{"compound": "β-Si3N4(0001) with 6.0 NH2 and 6.0 NH per nm²", "system": "band of the symmetric C-H stretch of CH2 bonded to C and Ru (2 modes per cell) at the reacting site after the step Ru(dmbd)(CO)3 → Ru(dmbd)(CO)2* + CO (dmbd = 2,3-dimethylbutadiene), 1.5 nm² cell", "method": "r²SCAN+rVV10", "remark": "such values missed their lab check in r2SCAN+rVV10; the product may have lower forms", "minimum harmonic wavenumber among the band's modes [1/cm]": 3080, "harmonic vibrational frequency of the band's highest mode [1/cm]": 3103}
{"compound": "amorphous In-Ga-Zn oxide (In:Ga:Zn = 4:1:1)", "system": "O atom (bonded to 4 In at 2.19 to 2.22 Å), defect-free, quenched sample 5", "method": "LAK on r²SCAN geometries", "remark": "such values missed their lab check; a learned potential made the glass", "¹⁷O C_Q [MHz]": 3.39}
{"compound": "(1-100) GaN capped with SiO2", "system": "Ga atom (bonded to 3 N at 1.85 to 1.88 Å; 2.3 Å from the defect's centre; 1.0 Å into the GaN from the interface) at a Ga dangling bond (backed by three N) with added H (charge +2; 0.3 Å into the amorphous SiO2 from the interface) in a stack", "method": "HSE06 ΔSCF", "remark": "atoms' shifts narrowly missed their lab check; one small model of the interface; the passivant doesn't stay bonded at the defect; a bond of the stack has broken; the defect has rebonded away from its first site", "Ga 2p CLS vs. the mean BE in the defect-free GaN interior [eV]": 2.21}
{"compound": "Ru(0001), with a quarter layer of O in hcp hollows (2×2)", "system": "F atom (bonded to 2 Ru of the surface) of the adsorbed product of the step WF6 → WF5* + F*, coverage 0.99 per nm²", "method": "r²SCAN+rVV10", "remark": "the product may have lower forms", "smallest r(F–Ru) to a substrate atom [Å]": 2.13, "d_max(F–Ru) to the surface [Å]": 2.17, "perpendicular height above the outermost heavy atom of the adsorbate-free substrate [Å]": 0.5}
{"compound": "reaction ZrHCl3* → ZrCl3* + H* on Al-terminated D023-ZrAl3(110)", "method": "optB88-vdW//rev-vdW-DF2", "remark": "this method puts whole depositions too far uphill", "ΔE_rxn (species adsorbed separately) [eV]": 0.55}
{"compound": "zero-bias junction of w-Al0.67Sc0.33N(0001) with Ti-terminated TiN(111) on both sides", "system": "8 cation planes thick, ordered alloy with zigzag chains of the rarer cation, rock-salt TiN strained to fit the film, abrupt single-domain model, with Hf in place of all the outermost cations at its top interface, at the top electrode", "method": "RPBE on r²SCAN+rVV10 geometries", "remark": "the same calculation in r2SCAN+rVV10 missed its lab check; the electrode is strained by up to 5.6%; includes any change in the interface's bonding", "n-type SBH difference between polarization states (away from minus toward the electrode) [eV]": -0.13}
{"compound": "ZrSiO4", "space_group": "I41/amd", "system": "F on O's site next to interstitial H, charge +1, spin 1/2, about C1 symmetry, nucleus: Si with 4 O at 1.60 to 1.73 Å, 3.11 Å from the atom with the most spin", "method": "r²SCAN on HSE06 geometries", "remark": "this charge is never the stable one", "net unpaired spin inside the atomic Voronoi polyhedron [electrons]": 0.001}
{"compound": "the gas-phase reaction Hf(NHMe)(OMe)3 → Hf(OMe)3 + NHMe", "method": "a collision-limit estimate on ωB97M-V//PBE0-D3(BJ)", "remark": "not checked against measurements", "log10 of an upper bound on the high-pressure rate constant in s⁻¹ at 200 °C": -24.4, "log10 of an upper bound on the high-pressure rate constant in s⁻¹ at 300 °C": -16.7, "log10 of an upper bound on the high-pressure rate constant in s⁻¹ at 400 °C": -11.3}
{"compound": "AlSb", "system": "substitutional potassium on the aluminum site (K_Al)", "method": "DD-RSH-CAM", "zero-phonon line (ZPL) for electron capture at q = -1 [eV]": 0.79, "lattice relaxation energy for electron capture by the -1 charge state [eV]": 0.42, "⟨ħω⟩ (e⁻ capture, initial q = -1) [meV]": 17, "classical CC-diagram barrier to nonradiative electron trapping by a defect of charge -1 [eV]": 0.08, "peak photon energy emitted if electron capture by the -1 charge state is radiative [eV]": 0.37, "300 K emission peak width (FWHM) for capture of a CBM electron by the -1 charge state [eV]": 0.35}
{"compound": "amorphous Ga-Zn-O with Ga:Zn = 1:1", "system": "O atom (neighbours Ga at 1.86 Å (which has 4 O), Ga at 1.86 Å (4 O), Ga at 1.89 Å (4 O)), no defects, quench #1, broadening = 1 eV, energy calibrated to expt. ZnO peak", "method": "LAK with a full core hole on r²SCAN geometries", "remark": "such values missed their lab check; a learned potential made the glass", "E_onset (O K-edge, σ = 0.25 Mb) [eV]": 533.29, "center of mass of the O K-edge XAS spectrum between 528 and 548 eV [eV]": 538.96, "O K-edge NEXAFS peak position (1st of 3) [eV]": 535.1, "position of the 2nd of 3 oxygen K-edge absorption peaks [eV]": 537.3, "O K-edge absorption peak energy (3rd of 3 peaks) [eV]": 544.1}
{"compound": "4H-SiC", "system": "carbon self-interstitial neighboring substitutional sulfur on the carbon site (C_i–S_C), hexagonal C site, spin moment 1 μB in charge state +1 and 0 μB in charge state 0, metastable in charge state 0", "method": "DD-r²SCAN", "remark": "such barriers missed their lab check, and real ones can be far lower", "hole capture barrier from Marcus theory (initial charge state 0) [eV]": 0.68}
{"compound": "a-InGaZnO4 terminated by OH at an areal density of 6.9 nm⁻²", "system": "band of the O-H stretch of weakly hydrogen-bonded OH bonded to Ga (one mode per cell) at the reacting site before the step O-H* + SiMe3(NMe2) → O-SiMe3* + HNMe2, lateral cell size 1.2 nm²", "method": "rev-vdW-DF2", "remark": "such values missed their lab check in r2SCAN+rVV10; one small patch, and a learned potential made the glass", "wave number (harmonic) [1/cm]": 3661}